Calculated properties

## gallium(II) selenide (GaSe) (C2/m)
LDA (VWN) results
effective mass of electrons: 0.27 m₀
experimental value: GaSe (phase not stated): electron mass = 0.17 m_e (in the basal plane, direct-gap conduction band minimum)

## PZT 50/50 (Pb₂ZrTiO₆) (P4mm)
PBEsol results
lattice parameter a: 5.628 angstrom
c-axis lattice parameter: 4.271 angstrom
density: 7.971 g/cm^3
avg. NN distance r_NN: 2.035 angstrom

## Cd2SSe (P3m1)
HSE06 results
theoretical min. direct gap: 1.349 eV

## Cr₃Ru₃P₂ (Pm), cell parameters taken from Mo₃Ru₃P₂
LDA results
magnetic moment: 0.00 Bohr magnetons per atom

## Hg6SSe5 (R3), on the lattice of Cd6SSe5
r2SCAN results
avg. NN distance r_NN: 2.600 angstrom
average of the 4 shortest interatomic distances from the Hg site: 2.640 angstrom

## Pb5SSe2Te2 (R3m)
optB88-vdW results
cell volume per atom: 31.7 Å3/atom

## Hf₃W₃C₅ (Cm), biaxial ε_∥ = +1%, (001) plane
r2SCAN results
N(E) within ~0.4 eV of E_F: 0.352 states/eV per atom
strain energy per atom: 3.547 meV/atom
avg. in-plane stress (+ = tension): 4.716 GPa

## CdMnSSe (P3m1), spins ferromagnetic
HSE06 results
max. atomic spin moment m_s: 4.336 μB

## ordered Ge₀.₅Si₀.₅O₂ (P-42₁m)
r2SCAN+D3(BJ)-ATM results
polycrystalline shear modulus in the Voigt-Reuss-Hill approximation: 184.9 GPa
E_Hill: 456.1 GPa
C11: 392.5 GPa
C12: 201.4 GPa
C13: 190.8 GPa

## ZrNbCl6 (Fm-3m)
PBE results
N(E) within ~0.2 eV of E_F: 0.640 states/eV per atom
polycrystalline shear modulus in the Voigt-Reuss-Hill approximation: 25.71 GPa
E_Hill: 66.95 GPa
C11: 138.9 GPa
C12: 15.11 GPa
C44: 12.92 GPa

## PdPt5Ge3 (Amm2)
PBEsol results
cell volume per atom: 15.2 Å3/atom

## ordered Zr₀.₅Ti₀.₅O₂ (P2₁/m), at a pressure of 5 GPa
PET-OMat-S (machine-learned potential) results
cell volume per atom: 11.0 Å3/atom